Task: estimate the PBE0-D3(BJ)//ωB97X-D3(BJ) result for the gas-phase dissociation BH(OtBu) → BH + OtBu (remark: not checked against measurements).
Answer: ΔE_diss(0 K) 5.36 eV